1. zircon (ZrSiO₄), substitutional phosphorus on the silicon site, μ_tot(q = -2) = 1 μB, μ_tot(q = -3) = 0 μB, q = -3 in a metastable atomic configuration: r2SCAN (remark: one charge is never the lowest (negative U); one charge would lose its carrier to a band; such energies were too low in their lab check) vertical optical ionization energy, electron to the conduction band, initial charge state -3 1.00 eV, Eem^vert (h⁺ capture, initial q = -3) 4.24 eV